| formula | symmetry | system | functional | result |
|---|---|---|---|---|
| Si2(CN2)N2 | Aea2 | N on Si's site | HSE | (+/0) level relative to the valence band maximum 1.45 eV; (+/0) level's depth below the conduction band minimum 4.35 eV; (0/-) level relative to the valence band maximum 2.46 eV; (0/-) level's depth below the conduction band minimum 3.33 eV; (-/2-) level relative to the valence band maximum 3.34 eV; (-/2-) level's depth below the conduction band minimum 2.45 eV |
| (001)-oriented Ca₅Pt₂ surface | No. 15 | outermost layer half a layer of Ca, subsurface Ca and CaPt | r²SCAN | average surface energy of the two slab faces 0.79 J m⁻²; mean direction-averaged surface stress (tensile positive) 1.0 N/m |
| SrMgB₂O₅ | No. 14 | point defect F(O), 4e Wyckoff site, (x, y, z) = (0.13, 0.18, 0.88) | HSE | (+/-) level relative to the valence band maximum 4.73 eV; (+/-) level's depth below the conduction band minimum 1.90 eV |
| (01-12)-oriented In₂(CN₂)₃ surface | No. 167 | outermost layer N, subsurface C, from the bulk band edges | r²SCAN | E_vac − E_CBM 4.13 eV |